compound & system & method & remark & result \\
\hline
fluorinated bixbyite In$_{2}$O$_{3}$(111), 3.4 bridging F nm⁻², after 3.4 O nm⁻² were each replaced by 2 F & reaction O(surface) + 2 HF(g) → 2 F(surface) + H2O(g), 1.78 nm² cell & HSE06//r²SCAN+rVV10 & not checked against measurements; a rebuilt layer, which a real surface needn't reach & integral reaction energy at this coverage, averaged from zero coverage -1.15 eV; avg. reaction energy, initial coverage 2.3 nm⁻², final coverage as stated -1.05 eV \\
SiGe (F-43m) with B on 3.12% of the Si sites (7.3×10²⁰ cm⁻³) & ordered alloy, periodic array of neutral dopants, at the undoped r2SCAN lattice, no spin-orbit coupling & r²SCAN & not checked against measurements & energy of the L-point electron valley measured from the conduction-band edge, without doping 0.421 eV; doping-induced shift of the L valley relative to the conduction band edge -0.027 eV \\
Hf$_{0.5}$Zr$_{0.5}$O$_{2}$ in the tetragonal P42/nmc structure with Yb replacing 12.5% of the cations, charge-balanced by vacancies on 3.12% of the O sites & stress-free, one quasi-random Hf14Zr14Yb4O62 cell & LDA & not checked against measurements & orientationally averaged ε$_{∞}$ 5.25 \\
amorphous In-Ga-Zn oxide (In:Ga:Zn = 2:1:1) & O atom (bonded to 2 Ga and 2 Zn; 2.38 Å from the defect) at an O vacancy (charge 0; the missing O was bonded to 2 In, 1 Ga and 1 Zn; nearest metals Ga at 1.7 Å, In at 2.0 Å, In at 2.2 Å, Zn at 2.2 Å and Zn at 3.1 Å) & r²SCAN & such values missed their lab check; a learned potential made the glass; it may ionize in a larger cell & ¹⁷O quadrupole coupling C_Q (eQV_zz/h) 2.39 MHz; EFG asymmetry parameter η 0.73 \\
InGaZnO$_{4}$ with an amorphous structure & Ga atom (bonded to 4 O; 3.72 Å from the defect) at an O vacancy (charge +2; the missing O was bonded to 1 Ga and 3 Zn; nearest metals Zn at 2.1 Å, Zn at 2.6 Å, Zn at 2.7 Å, Ga at 2.9 Å and In at 3.5 Å) & HSE06 on r²SCAN geometries & such values missed their lab check; a learned potential made the glass & ⁷¹Ga C_Q 23.6 MHz \\
wet-chemical oxidation by aqueous HO$_{2}$⁻ of the Si-H bond in SiHF$_{2}$-H & 3 further explicit waters, etchant at 1 mol/L, multistep oxidation & ωB97M-V/SMD//B3LYP-D4 & this method missed its lab check; probably too high, as this functional overestimates saddles with a long O-O bond & ΔG‡ at 25 °C (maximum rise in G from the reactants or any prior minimum) 82.2 kJ/mol; log10 of the pseudo-first-order Eyring rate constant per bond in s⁻¹ at 25 °C and 1 mol/L etchant -1.6; log_10 of the per-bond second-order Eyring rate constant (M⁻¹ s⁻¹) at 25 °C in the dilute limit 8.1 \\
copper (100) surface, bare before adsorption, with 1.0 × 10¹⁴ I atoms/cm² adsorbed & 1.01 nm² cell & rev-vdW-DF2//r²SCAN+rVV10 & r2SCAN+rVV10 missed its lab check on level shifts & electronic work function 4.68 eV; work function change relative to the unmodified surface -0.08 eV \\
gaseous SiF3(NHtBu) & name: (tert-butylamino)trifluorosilane & ωB97X-D3(BJ) & - & Si–F interatomic distance (central atom to ligand) 1.585 Å; Si–N distance 1.672 Å; smallest F–Si–F bond angle 104 degrees; maximum F–Si–F valence angle 108 degrees; smallest fluorine–silicon–nitrogen angle 108 degrees; widest angle at silicon between Si–F and Si–N bonds 115 degrees \\
bare Rh(111) & C atom (in CH; bonded to H, and to 3 Rh of the surface) of reacted CH2 (split into CH (on Rh) and H (on Rh)), coverage 1.01 per nm² & RPBE ΔSCF on r²SCAN+rVV10 geometries & not checked against measurements; other products may be lower & XPS chemical shift of C 1s vs. C bonded to 4 H in CH$_{4}$(g) (adsorbate-free surface work function added) -2.41 eV \\
aqueous-phase Zn–O bond scission by HBr in the Zn(OH)(H$_{2}$O)$_{2}$–OZn(OH)(H$_{2}$O)$_{2}$ cluster model of In-, Ga-, Zn- or Sn-based oxides (IGZO, ITO, etc.) & 3 further explicit waters, etchant at 1 mol/L, its parts already together, a path on which the metal first binds the new group & LC-ωPBE-D3(BJ)/SMD//B3LYP-D4 & this method missed its lab check; includes the metal's uptake of water; the metal may hold too few waters; forms with a further bridge, which can be much lower, were left out & G$_{rel}$ of the reactant complex (RC) at 25 °C, with the infinitely separated reactants set to zero -60.9 kJ/mol; TS1 Gibbs energy minus the sum of the isolated reactant Gibbs energies (Zn-Br formation, Zn-O scission, T = 25 °C) -42.8 kJ/mol; G$_{rel}$ of the intermediate after coordination of a new non-water ligand to the metal and before bond cleavage (25 °C, reference: separated reactants) -87.8 kJ/mol; Gibbs energy of the second transition state relative to the separated reactants (Zn-O forms and Zn-O breaks, 25 °C) -47.6 kJ/mol; Gibbs free energy of the product complex relative to the separated reactants at 25 °C -75.5 kJ/mol \\
Al$_{2}$O$_{3}$ on the cation-terminated In$_{0.5}$Ga$_{0.5}$As(001) surface & Al atom (bonded to 5 O at 1.79 to 1.91 Å; 5.5 Å into the amorphous Al2O3 from the interface) in a stack & PBEsol ΔSCF on HSE06 geometries & atoms' shifts narrowly missed their lab check; one small model of the interface; the alloy is an ordered stand-in; the frozen core made Al's shifts 12% off in test molecules & ΔE$_{B}$(Al 2p) referenced to the average line position inside the a-Al$_{2}$O$_{3}$ layer -0.01 eV; initial-state (IS) term of the Al 2p core-level shift (CLS) with the mean line inside the amorphous Al$_{2}$O$_{3}$ taken as zero -0.04 eV; final-state screening component of the Al 2p XPS shift from the mean line in the bulk-like region of the amorphous Al$_{2}$O$_{3}$ 0.03 eV \\
gas-phase reaction Y(tBu)Cl2 → YCl2 + tBu & - & ωB97M(2)//PBE0-D3(BJ) & not checked against measurements & BDE_298 241.6 kJ/mol \\